Computed values

## Si(001)-2×1 with all other surface sites capped by H, band of the Ge-C stretch of CH3 bonded to Ge (one mode per cell) at the reacting site after the step SiH3CH3(g) → SiH3* + CH3* (at neighbouring atoms of two dimers in one row (bare Ge and bare Ge)), cell area 2.4 nm²
DFT-PBEsol results
remark: the product may have lower forms
ω<sub>harm</sub>: 562 cm^-1

## quartz (SiO<sub>2</sub>) (P3<sub>2</sub>21, No. 154), pair made of a P substitutional on Si and the Si vacancy (P<sub>Si</sub>–V<sub>Si</sub>), charge -3, C1 symmetry, local vibrational mode: the 2nd highest of 2 found about its light atoms, mainly a stretch of O-P, in a phonon gap
RPBE at r2SCAN's lattice results
remark: its lab check passed, but had no case like this; further local modes may be missing
harmonic vibrational wavenumber: 916 cm^-1